Relaxed structures from a DFT study of interstitial C near the interface of nitrided SiO2 on 4H-SiC(11-20)

They can include metastable forms and reference structures, such as a clean host or a free molecule. Learned potentials proposed many of the starting structures, and made any amorphous part.

A periodic cell (C69H4N12O60Si107, charge -2), relaxed in r2SCAN:
252
Lattice="10.6618 0 0 0 10.0772 0 0.2082 1.0451 27.3764" pbc="T T T"
C 2.721 2.187 0.539
Si 2.673 0.206 0.593
Si 7.984 0.399 0.729
Si 0.943 2.891 0.673
Si 6.361 2.87 0.651
Si 9.957 5.4 0.693
Si 6.242 7.917 0.704
C 6.358 9.696 0.738
Si 4.654 5.331 0.801
Si 0.947 7.866 0.793
N 6.252 4.648 0.899
N 0.888 4.661 0.859
N 4.668 7.085 0.908
N 10.026 7.149 0.912
N 1.032 9.629 0.858
N 7.939 2.151 0.954
Si 5.437 0.29 2.119
C 8.963 4.676 2.14
C 3.646 9.698 2.129
Si 0.1 0.253 2.181
C 0.072 2.141 2.171
C 5.394 2.187 2.206
Si 3.642 2.776 2.163
Si 8.941 2.779 2.197
C 3.614 4.674 2.221
Si 1.851 5.295 2.2
Si 7.19 5.305 2.2
C 1.903 7.178 2.229
C 7.235 7.178 2.168
Si 3.684 7.794 2.194
Si 8.991 7.822 2.191
C 9.008 9.714 2.164
Si 2.761 0.246 3.7
Si 8.085 0.263 3.721
C 2.738 2.146 3.717
Si 0.962 2.769 3.726
Si 6.287 2.783 3.732
Si 9.847 5.301 3.725
Si 6.326 7.834 3.719
C 6.302 9.723 3.746
C 8.086 2.167 3.772
C 0.964 4.664 3.754
C 6.308 4.678 3.768
Si 4.524 5.298 3.754
C 4.541 7.202 3.77
C 9.861 7.201 3.763
Si 0.985 7.816 3.758
C 0.978 9.708 3.754
Si 0.085 0.258 5.279
Si 5.423 0.261 5.265
C 0.078 2.152 5.285
C 5.408 2.155 5.294
Si 3.634 2.771 5.26
Si 8.959 2.778 5.289
C 3.63 4.663 5.295
C 8.962 4.668 5.281
Si 1.853 5.292 5.282
Si 7.185 5.3 5.282
C 1.867 7.189 5.3
C 7.195 7.197 5.285
Si 3.646 7.82 5.284
Si 8.97 7.819 5.283
C 3.64 9.708 5.274
C 8.97 9.707 5.285
Si 8.075 0.259 6.813
C 2.74 2.152 6.822
C 8.07 2.153 6.84
Si 0.964 2.774 6.814
Si 6.291 2.779 6.814
C 0.962 4.663 6.829
C 6.295 4.668 6.835
Si 4.518 5.294 6.821
Si 9.849 5.296 6.811
C 4.523 7.192 6.837
C 9.855 7.191 6.832
Si 0.97 7.814 6.82
Si 6.301 7.819 6.809
C 0.969 9.702 6.837
C 6.297 9.706 6.828
Si 2.745 10.336 6.807
Si 5.407 10.337 8.347
C 0.072 2.148 8.366
C 5.401 2.154 8.363
Si 3.625 2.775 8.357
Si 8.955 2.773 8.365
C 3.625 4.664 8.367
C 8.956 4.662 8.363
Si 1.849 5.291 8.355
Si 7.181 5.297 8.356
C 1.855 7.188 8.364
C 7.187 7.19 8.358
Si 3.632 7.815 8.361
Si 8.963 7.812 8.354
C 3.627 9.705 8.367
C 8.962 9.701 8.368
Si 0.077 10.332 8.368
C 2.729 2.148 9.915
C 8.059 2.148 9.916
Si 0.948 2.767 9.899
Si 6.282 2.777 9.89
C 0.953 4.656 9.901
C 6.288 4.665 9.904
Si 4.513 5.294 9.893
Si 9.838 5.286 9.894
C 4.523 7.192 9.914
C 9.852 7.183 9.898
Si 0.969 7.807 9.891
Si 6.3 7.814 9.883
C 0.962 9.697 9.932
C 6.292 9.702 9.89
Si 2.739 10.33 9.904
Si 8.071 10.332 9.896
C 10.716 2.139 11.446
C 5.395 2.159 11.431
Si 3.606 2.777 11.449
C 3.631 4.669 11.439
C 8.935 4.652 11.446
Si 1.845 5.279 11.425
Si 7.162 5.294 11.435
C 1.859 7.187 11.423
C 7.186 7.193 11.424
Si 3.641 7.81 11.449
Si 8.975 7.81 11.424
C 8.951 9.702 11.449
Si 5.411 10.335 11.412
Si 8.931 2.758 11.458
C 3.622 9.707 11.462
Si 10.728 10.32 11.476
Si 9.851 5.292 12.947
C 8.028 2.133 13.046
C 2.675 2.152 13.035
Si 0.899 2.731 13.007
Si 6.258 2.777 12.983
C 0.939 4.634 12.978
C 6.273 4.668 13.021
Si 4.489 5.297 12.994
C 4.56 7.181 13.029
C 9.895 7.18 12.963
Si 1.001 7.798 12.972
Si 6.327 7.806 12.977
C 6.302 9.702 12.958
Si 2.711 10.345 13.002
Si 8.08 10.307 13.01
C 0.956 9.687 13.092
N 2.014 7.113 14.246
N 10.585 2.016 14.333
N 5.233 2.144 14.274
N 3.499 4.634 14.315
N 7.329 7.147 14.284
Si 1.886 5.377 14.406
Si 8.943 7.823 14.438
N 9.014 9.588 14.361
Si 5.346 10.454 14.37
Si 8.998 2.775 14.531
Si 3.644 2.879 14.457
C 9 4.676 14.532
Si 7.244 5.387 14.461
Si 3.588 7.828 14.487
C 3.648 9.693 14.483
Si 10.603 10.341 14.577
H 3.142 10.053 15.389
O 6.31 10.052 15.594
O 0.921 5.158 15.729
H 8.423 2.289 15.807
O 6.459 4.939 15.809
O 9.649 7.111 15.752
Si 9.977 5.495 15.895
O 4.144 7.33 15.936
O 3.104 2.528 15.975
O 0.418 9.932 16.12
O 4.126 4.674 17.116
Si 5.713 5.035 17.219
Si 6.35 9.974 17.174
Si 3.288 3.319 17.392
O 9.497 5.004 17.359
Si 4.596 7.572 17.466
O 7.725 9.288 17.601
O 6.373 1.387 17.744
O 5.09 9.098 17.678
O 5.809 6.544 17.779
Si 0.506 9.947 17.756
O 1.862 3.582 18.076
O 0.449 1.4 18.245
O 6.362 3.963 18.231
O 1.899 9.319 18.284
O 4.167 2.473 18.468
O 3.402 7.27 18.513
O 10.026 9.131 18.584
Si 5.772 2.53 18.685
Si 9.787 4.992 18.945
Si 8.472 9.248 19.027
Si 0.943 2.686 19.071
O 0.33 6.035 19.27
O 10.268 3.524 19.424
Si 2.669 8.416 19.391
O 8.499 5.471 19.801
O 7.827 8.002 19.82
O 8.214 10.576 19.927
O 3.822 9.252 20.132
O 6.216 2.275 20.193
O 1.824 2.32 20.368
O 1.699 7.799 20.535
Si 0.547 6.693 20.74
Si 8.309 6.782 20.761
Si 7.116 1.151 20.938
O 9.786 7.287 21.256
O 6.097 10.046 21.377
Si 4.503 9.766 21.502
O 3.808 1.113 21.775
Si 2.43 1.941 21.817
O 0.872 5.537 21.832
O 7.3 6.504 21.973
O 7.885 1.917 22.119
O 9.2 4.284 22.38
O 1.291 1.028 22.527
O 4.254 8.639 22.623
O 2.783 3.237 22.732
Si 8.082 3.259 23.014
O 6.711 4.134 23.017
Si 10.528 4.989 23.002
Si 6.718 5.734 23.315
O 5.224 6.327 23.592
O 0.554 3.826 23.832
Si 4.933 7.907 23.905
O 10.221 6.192 24.014
O 6.403 8.518 24.078
Si 1.142 10.843 24.128
Si 2.061 3.422 24.186
O 8.61 2.784 24.461
O 1.951 9.524 24.53
O 10.253 10.8 24.48
O 7.695 5.936 24.592
O 1.912 1.978 24.892
O 7.675 10.489 24.889
O 8.914 8.19 24.952
Si 9.095 6.592 25.101
Si 8.943 1.363 25.175
O 2.659 4.478 25.21
O 4.036 8.213 25.209
Si 7.489 8.926 25.193
O 4.92 3.473 25.687
Si 2.871 9.161 25.821
H 6.594 2.41 26.131
C 6.125 3.343 26.411
Si 3.699 4.202 26.445
O 9.527 6.13 26.589
O 7.021 8.416 26.64
O 3.397 10.479 26.633
O 9.159 1.343 26.76
H 0.381 3.62 26.829
O 1.881 8.36 26.815
O 4.151 5.707 26.873

A periodic cell (C69H4N12O60Si107, charge -2), relaxed in r2SCAN:
252
Lattice="10.6618 0 0 0 10.0772 0 0.2082 1.0451 27.3764" pbc="T T T"
C 2.705 2.162 0.543
Si 2.643 0.203 0.595
Si 8.023 0.42 0.726
Si 0.948 2.891 0.654
Si 6.34 2.877 0.717
Si 9.953 5.393 0.695
Si 6.212 7.848 0.72
C 6.32 9.704 0.717
Si 4.611 5.31 0.796
Si 0.937 7.857 0.785
N 7.928 2.158 0.935
N 6.23 4.65 0.908
N 0.879 4.659 0.861
N 4.637 7.07 0.911
N 10.012 7.146 0.904
N 1.011 9.62 0.855
C 8.944 4.681 2.139
C 3.628 9.688 2.125
Si 0.086 0.255 2.182
Si 5.391 0.299 2.188
C 0.058 2.141 2.161
C 5.378 2.178 2.234
Si 3.609 2.762 2.173
Si 8.936 2.786 2.205
C 3.596 4.661 2.228
Si 1.834 5.287 2.208
Si 7.171 5.304 2.212
C 1.884 7.171 2.227
C 7.216 7.189 2.162
Si 3.658 7.783 2.209
Si 8.987 7.816 2.189
C 8.979 9.712 2.159
Si 2.736 0.24 3.709
Si 8.08 0.265 3.733
C 2.719 2.138 3.724
Si 0.941 2.767 3.73
Si 9.834 5.296 3.735
Si 6.306 7.822 3.735
C 0.953 9.703 3.749
C 6.294 9.713 3.733
C 8.073 2.166 3.769
Si 6.28 2.785 3.762
C 0.948 4.661 3.755
C 6.296 4.68 3.772
Si 4.506 5.292 3.764
C 4.524 7.195 3.77
C 9.84 7.199 3.758
Si 0.969 7.812 3.761
Si 0.071 0.257 5.286
Si 5.404 0.26 5.275
C 0.064 2.149 5.288
C 5.393 2.151 5.301
Si 3.617 2.767 5.276
Si 8.947 2.778 5.298
C 3.616 4.658 5.298
C 8.95 4.666 5.283
Si 1.837 5.289 5.288
Si 7.175 5.295 5.298
C 1.849 7.186 5.295
C 7.18 7.193 5.282
Si 3.627 7.815 5.291
Si 8.955 7.817 5.29
C 3.624 9.703 5.269
C 8.956 9.705 5.282
C 2.727 2.147 6.826
C 8.059 2.151 6.843
Si 0.953 2.771 6.826
Si 6.278 2.777 6.83
C 0.952 4.659 6.831
C 6.285 4.665 6.838
Si 4.507 5.288 6.831
Si 9.839 5.296 6.819
C 4.508 7.187 6.833
C 9.842 7.188 6.827
Si 0.957 7.81 6.823
Si 6.287 7.816 6.816
C 0.957 9.699 6.834
C 6.286 9.702 6.82
Si 2.735 10.333 6.815
Si 8.064 10.332 6.821
C 5.391 2.149 8.371
C 10.723 2.144 8.369
Si 3.614 2.772 8.366
Si 8.948 2.771 8.377
C 3.616 4.66 8.37
C 8.95 4.66 8.364
Si 1.841 5.287 8.364
Si 7.173 5.295 8.362
C 1.843 7.183 8.358
C 7.175 7.187 8.353
Si 3.619 7.814 8.366
Si 8.95 7.81 8.354
C 3.619 9.701 8.363
C 8.953 9.697 8.364
Si 0.066 10.331 8.374
Si 5.395 10.334 8.351
C 2.72 2.144 9.922
C 8.05 2.144 9.92
Si 0.939 2.765 9.907
Si 6.277 2.773 9.9
C 0.948 4.653 9.904
C 6.284 4.662 9.906
Si 4.508 5.293 9.897
Si 9.832 5.28 9.9
C 4.515 7.188 9.907
C 9.843 7.179 9.891
Si 0.962 7.806 9.892
Si 6.292 7.811 9.884
C 0.955 9.694 9.928
C 6.287 9.699 9.888
Si 2.731 10.323 9.907
Si 8.066 10.33 9.901
C 5.389 2.156 11.436
C 3.629 4.665 11.441
Si 1.841 5.277 11.425
Si 7.159 5.292 11.44
C 1.852 7.183 11.419
C 7.181 7.189 11.419
Si 3.632 7.809 11.44
Si 8.97 7.809 11.423
C 8.948 9.698 11.446
Si 5.407 10.334 11.413
C 10.711 2.135 11.452
Si 3.603 2.774 11.459
Si 8.926 2.757 11.461
C 8.931 4.648 11.451
C 3.619 9.704 11.46
Si 10.723 10.315 11.473
C 2.672 2.148 13.042
Si 0.897 2.726 13.013
Si 6.255 2.778 12.985
C 0.937 4.63 12.982
C 6.272 4.667 13.026
Si 4.488 5.292 12.995
Si 9.848 5.29 12.952
C 4.558 7.178 13.016
C 9.892 7.176 12.96
Si 0.998 7.796 12.967
Si 6.325 7.805 12.973
C 6.299 9.698 12.957
Si 2.712 10.343 13.003
Si 8.076 10.302 13.007
C 8.025 2.13 13.051
C 0.958 9.683 13.087
N 2.014 7.111 14.242
N 10.583 2.009 14.339
N 5.232 2.145 14.277
N 3.498 4.633 14.321
N 7.324 7.146 14.284
Si 1.885 5.375 14.407
Si 8.939 7.822 14.431
N 9.014 9.586 14.357
Si 5.348 10.456 14.366
Si 8.997 2.768 14.538
Si 3.647 2.878 14.459
C 9.002 4.671 14.544
Si 7.245 5.386 14.462
Si 3.591 7.823 14.471
C 3.652 9.688 14.485
Si 10.604 10.332 14.563
H 3.143 10.043 15.39
O 6.333 10.089 15.59
O 0.924 5.162 15.735
O 9.644 7.113 15.749
H 8.42 2.282 15.813
O 6.465 4.944 15.819
Si 9.98 5.5 15.902
O 4.171 7.315 15.909
O 3.125 2.52 15.987
O 0.436 9.886 16.091
O 4.134 4.673 17.131
Si 5.719 5.041 17.226
Si 6.367 9.992 17.167
Si 3.308 3.311 17.401
O 9.524 5.039 17.389
Si 4.606 7.582 17.436
O 5.104 9.107 17.644
O 7.739 9.3 17.601
Si 0.502 9.956 17.72
O 6.391 1.391 17.773
O 5.805 6.551 17.79
O 0.355 1.429 18.126
O 1.874 3.561 18.08
O 6.378 3.978 18.246
O 1.918 9.421 18.295
O 4.189 2.482 18.492
O 3.382 7.316 18.459
O 10.046 9.129 18.577
Si 5.796 2.543 18.705
Si 0.914 2.646 19.011
Si 9.835 5.008 18.969
Si 8.492 9.256 19.022
O 0.394 6.029 19.303
O 10.289 3.526 19.433
Si 2.704 8.477 19.357
O 7.85 8.007 19.818
O 8.564 5.481 19.86
O 8.229 10.574 19.938
O 3.904 9.262 20.089
O 6.253 2.298 20.216
O 1.774 2.13 20.271
O 1.743 7.868 20.512
Si 0.613 6.747 20.744
Si 8.377 6.821 20.774
Si 7.157 1.176 20.958
O 9.85 7.354 21.234
O 6.113 10.101 21.434
Si 4.527 9.755 21.494
Si 2.331 1.822 21.747
O 3.737 1.042 21.808
O 0.977 5.651 21.883
O 7.403 6.556 22.021
O 7.985 1.939 22.11
O 1.185 0.932 22.477
O 9.472 4.199 22.478
O 2.612 3.171 22.593
O 4.276 8.585 22.575
Si 8.23 3.266 23.018
O 6.878 4.17 22.971
Si 10.69 5.099 23.092
Si 6.783 5.754 23.316
O 5.26 6.295 23.566
Si 4.932 7.873 23.874
O 10.154 6.333 23.956
O 0.885 4.272 24.147
O 6.401 8.487 24.052
Si 1.065 10.794 24.085
Si 2.212 3.38 24.157
O 8.686 2.796 24.493
O 1.93 9.515 24.514
O 10.189 10.727 24.475
O 7.682 5.945 24.655
O 1.79 1.969 24.812
O 7.635 10.484 24.861
O 3.343 4.043 25.039
O 8.891 8.22 25.036
Si 9.086 6.624 25.121
Si 8.899 1.344 25.17
O 4.026 8.212 25.173
Si 7.452 8.933 25.176
O 6.13 2.432 25.802
Si 2.86 9.161 25.797
C 5.712 3.406 26.543
Si 4.001 4.064 26.53
O 9.542 6.115 26.585
O 6.926 8.452 26.617
O 3.386 10.484 26.622
O 9.144 1.296 26.756
H 0.387 3.632 26.807
O 1.88 8.364 26.807
O 4.103 5.684 26.875
H 6.048 11.105 27.163

A periodic cell (C69H4N12O60Si107, charge -1, net moment 1 μB), relaxed in r2SCAN:
252
Lattice="10.6618 0 0 0 10.0772 0 0.2082 1.0451 27.3764" pbc="T T T"
Si 2.654 0.193 0.597
C 2.688 2.179 0.559
Si 7.98 0.411 0.72
Si 0.917 2.896 0.679
Si 6.375 2.88 0.742
Si 9.949 5.408 0.692
Si 6.23 7.931 0.691
C 6.341 9.727 0.716
Si 4.653 5.327 0.801
Si 0.938 7.866 0.788
N 6.26 4.647 0.912
N 0.88 4.664 0.859
N 4.663 7.079 0.905
N 10.016 7.156 0.908
N 1.017 9.629 0.859
N 7.947 2.174 0.96
Si 5.424 0.282 2.122
C 8.96 4.69 2.148
C 3.637 9.697 2.128
Si 0.089 0.257 2.184
C 0.062 2.147 2.18
C 5.373 2.184 2.194
Si 3.614 2.78 2.17
Si 8.946 2.795 2.217
C 3.606 4.677 2.219
Si 1.84 5.302 2.202
Si 7.194 5.326 2.211
C 1.894 7.182 2.227
C 7.224 7.199 2.161
Si 3.674 7.791 2.194
Si 8.985 7.833 2.189
C 8.995 9.725 2.159
Si 2.75 0.247 3.703
Si 8.077 0.268 3.723
C 2.727 2.149 3.718
Si 0.951 2.776 3.733
Si 6.281 2.791 3.737
Si 9.844 5.313 3.731
Si 6.317 7.841 3.721
C 6.291 9.73 3.742
C 8.074 2.174 3.774
C 0.958 4.671 3.755
C 6.3 4.686 3.767
Si 4.513 5.307 3.76
C 4.533 7.207 3.767
C 9.853 7.211 3.76
Si 0.978 7.822 3.759
C 0.967 9.713 3.753
Si 0.076 0.263 5.281
Si 5.412 0.264 5.265
C 0.068 2.158 5.286
C 5.396 2.161 5.283
Si 3.62 2.777 5.265
Si 8.951 2.785 5.294
C 3.62 4.668 5.294
C 8.955 4.676 5.282
Si 1.845 5.3 5.285
Si 7.178 5.31 5.287
C 1.859 7.196 5.298
C 7.188 7.205 5.281
Si 3.638 7.826 5.286
Si 8.963 7.827 5.284
C 3.631 9.713 5.272
C 8.96 9.714 5.283
Si 2.736 0.263 6.809
Si 8.066 0.265 6.815
C 2.729 2.157 6.819
C 8.06 2.16 6.838
Si 0.953 2.78 6.817
Si 6.282 2.784 6.814
C 0.954 4.669 6.829
C 6.287 4.674 6.832
Si 4.51 5.301 6.823
Si 9.842 5.304 6.816
C 4.517 7.198 6.834
C 9.848 7.198 6.83
Si 0.963 7.82 6.822
Si 6.294 7.825 6.81
C 0.96 9.709 6.835
C 6.289 9.713 6.823
Si 5.398 10.341 8.347
C 5.39 2.159 8.355
C 10.723 2.154 8.364
Si 3.614 2.78 8.357
Si 8.945 2.778 8.367
C 3.616 4.669 8.364
C 8.948 4.668 8.362
Si 1.84 5.299 8.358
Si 7.173 5.303 8.358
C 1.849 7.194 8.361
C 7.18 7.196 8.354
Si 3.625 7.821 8.362
Si 8.956 7.819 8.355
C 3.619 9.71 8.364
C 8.954 9.708 8.364
Si 0.068 10.337 8.37
C 2.718 2.153 9.911
C 8.048 2.153 9.913
Si 0.938 2.772 9.901
Si 6.272 2.781 9.887
C 0.945 4.661 9.899
C 6.279 4.67 9.9
Si 4.505 5.3 9.894
Si 9.83 5.293 9.895
C 4.517 7.197 9.909
C 9.846 7.189 9.895
Si 0.963 7.813 9.891
Si 6.294 7.819 9.883
C 0.954 9.703 9.929
C 6.284 9.707 9.886
Si 2.73 10.334 9.905
Si 8.062 10.336 9.897
C 10.707 2.144 11.443
C 5.385 2.164 11.425
Si 3.596 2.781 11.448
C 3.623 4.673 11.435
C 8.927 4.656 11.443
Si 1.837 5.284 11.426
Si 7.154 5.301 11.434
C 1.853 7.191 11.42
C 7.181 7.198 11.42
Si 3.635 7.815 11.449
Si 8.969 7.815 11.424
C 8.943 9.707 11.446
Si 5.402 10.339 11.411
Si 8.922 2.762 11.459
C 3.614 9.712 11.458
Si 10.72 10.324 11.476
Si 9.844 5.297 12.948
C 8.019 2.138 13.041
C 2.666 2.156 13.03
Si 0.891 2.734 13.008
Si 6.25 2.781 12.981
C 0.931 4.639 12.974
C 6.265 4.672 13.016
Si 4.482 5.303 12.994
C 4.554 7.186 13.024
C 9.889 7.184 12.96
Si 0.995 7.802 12.972
Si 6.321 7.811 12.976
C 6.294 9.706 12.954
Si 2.703 10.349 13.001
Si 8.072 10.31 13.01
C 0.949 9.691 13.087
N 2.009 7.116 14.242
N 10.575 2.018 14.329
N 5.223 2.148 14.266
N 3.491 4.636 14.309
N 7.322 7.149 14.279
Si 1.879 5.381 14.406
Si 8.936 7.827 14.438
N 9.007 9.591 14.356
Si 5.338 10.458 14.368
Si 8.989 2.778 14.532
Si 3.636 2.882 14.456
C 8.992 4.678 14.529
Si 7.236 5.39 14.461
Si 3.582 7.831 14.484
C 3.641 9.696 14.48
Si 10.595 10.343 14.575
H 3.135 10.056 15.386
O 6.307 10.06 15.589
O 0.913 5.161 15.725
H 8.41 2.289 15.804
O 6.449 4.937 15.805
O 9.641 7.114 15.75
Si 9.97 5.498 15.895
O 4.146 7.326 15.926
O 3.096 2.527 15.971
O 0.416 9.924 16.109
O 4.12 4.671 17.112
Si 5.706 5.033 17.218
Si 6.346 9.973 17.17
Si 3.283 3.317 17.39
O 9.492 5.004 17.359
Si 4.592 7.57 17.457
O 7.718 9.279 17.593
O 6.373 1.383 17.746
O 5.084 9.097 17.667
Si 0.5 9.943 17.747
O 5.803 6.542 17.776
O 1.854 3.577 18.071
O 0.425 1.399 18.222
O 6.358 3.961 18.23
O 1.897 9.332 18.283
O 4.163 2.469 18.464
O 3.391 7.271 18.497
O 10.024 9.121 18.574
Si 5.768 2.528 18.682
Si 9.786 4.987 18.944
Si 8.47 9.241 19.017
Si 0.93 2.676 19.055
O 0.331 6.027 19.271
O 10.263 3.518 19.424
Si 2.668 8.417 19.38
O 8.499 5.465 19.807
O 7.828 7.998 19.819
O 8.21 10.569 19.918
O 3.831 9.24 20.123
O 6.21 2.27 20.193
O 1.812 2.289 20.348
O 1.701 7.802 20.528
Si 0.554 6.693 20.735
Si 8.317 6.782 20.756
Si 7.113 1.143 20.926
O 9.792 7.283 21.256
O 6.097 10.042 21.385
Si 4.503 9.752 21.495
O 3.795 1.092 21.778
Si 2.416 1.916 21.793
O 0.886 5.545 21.838
O 7.317 6.503 21.982
O 7.893 1.91 22.107
O 9.222 4.275 22.38
O 1.273 1.013 22.516
O 4.251 8.623 22.617
O 2.762 3.219 22.707
Si 8.099 3.25 22.991
O 6.727 4.127 23.032
Si 10.54 5.001 23.001
Si 6.729 5.734 23.31
O 5.231 6.314 23.599
O 0.566 3.861 23.869
Si 4.928 7.896 23.898
O 10.21 6.203 24.009
O 6.397 8.511 24.073
Si 1.14 10.822 24.113
Si 2.063 3.4 24.165
O 8.606 2.772 24.455
O 1.952 9.508 24.522
O 10.253 10.776 24.481
O 7.687 5.919 24.614
O 1.904 1.961 24.879
O 7.667 10.488 24.895
O 8.904 8.189 24.958
Si 9.091 6.593 25.101
Si 8.947 1.347 25.165
O 2.735 4.416 25.191
O 4.036 8.201 25.212
Si 7.478 8.924 25.185
H 6.918 2.961 25.815
O 4.923 3.316 25.839
Si 2.867 9.152 25.815
C 6.136 3.343 26.451
Si 3.677 4.16 26.484
O 9.517 6.126 26.592
O 7.006 8.421 26.636
O 3.384 10.473 26.636
O 9.152 1.369 26.753
H 0.367 3.623 26.829
O 1.875 8.357 26.815
O 4.193 5.651 26.872
